| Compound | Space group | Theory | Shear modulus [GPa] | Young's modulus [GPa] |
|---|---|---|---|---|
| NiUF6 | R-3 | r2SCAN+rVV10 | 19 | 48 |